Simulation summary

DFT (r2SCAN) predicts that a silicon-for-gallium substitution in GaCoRuGe (#216) (1 in 8) has an energy of substitution of -0.07 eV.
hybrid DFT (HSE06) gives a lithium-for-palladium substitution in Cu4PdEr (#216) (1 in 4) (remark: doubtful: it includes the strain energy of another functional's geometry) an energy of substitution of -8.99 eV.
hybrid DFT (HSE06) predicts that Cd substituting for In in Pt8In2P (Cmmm) (1 in 6) (remark: doubtful: it includes the strain energy of another functional's geometry) has an energy of substitution of 0.99 eV.
DFT (r2SCAN) predicts that a germanium-for-boron substitution in Al2InBP4 (#38) (1 in 4) has an energy of substitution of -0.79 eV.
hybrid DFT (HSE06) gives a nickel-for-zinc substitution in GaZnSr (#194) (1 in 8) an energy of substitution of 0.52 eV.
hybrid DFT (HSE06) gives a nitrogen-for-selenium substitution in Nb5Se4 (#87) (1 in 12) (remark: doubtful: the cell isn't fully relaxed) an energy of substitution of 1.30 eV.
hybrid DFT (HSE06) gives Cl substituting for S (site 2 of 8) in Ag2CdZn3Ga2S8 (P1) (1 in 16) an energy of substitution of 1.33 eV.
DFT (PBEsol) gives S substituting for O (site 1 of 2) in Ca2ZrPbO6 (R3) (1 in 24) (remark: doubtful: the cell isn't fully relaxed) an energy of substitution of 3.44 eV.